compound; system; functional; remark; result
N vacancy with added F near the interface of Si3N4 on the polar faces of Al0.25Ga0.75N; 3.9 Å into the Al0.25Ga0.75N from interface 1, the metal face, (0001), of Al0.25Ga0.75N against Si3N4; HSE06; "one site in one model; this method missed its lab check"; +2/0 CTL relative to the Al0.25Ga0.75N VBM 2.66 eV
Al vacancy close to the SiO2/Al0.25Ga0.75N interface for the two polar orientations of Al0.25Ga0.75N; 3.1 Å into the Al0.25Ga0.75N from interface 1, the metal face, (0001), of Al0.25Ga0.75N against SiO2, at a site bonded to 4 N; TASK; "one site in one model; includes a wider rearrangement of the stack; not converged with the cell's size; the same calculation in HSE06 missed its lab check"; -2/-3 CTL relative to the Al0.25Ga0.75N VBM 1.64 eV
O_i near the Al2O3/Al0.25Ga0.75N(0001) interface; 4.8 Å into the Al0.25Ga0.75N from interface 1, the Ga face, (0001), of Al0.25Ga0.75N against Al2O3, bonded to 2 Al + 2 Ga at charge +2, bonded to 3 Al at charge -2; r²SCAN; "one site in one model; a metastable level in HSE06; includes a wider rearrangement of the stack; the defect moves or rebonds away from this site; the same calculation in HSE06 missed its lab check"; "+2/+1 CTL relative to the Al0.25Ga0.75N VBM 0.91 eV; +1/0 CTL relative to the Al0.25Ga0.75N VBM 0.46 eV; 0/-1 CTL relative to the Al0.25Ga0.75N VBM 2.86 eV; -1/-2 CTL relative to the Al0.25Ga0.75N VBM 2.11 eV"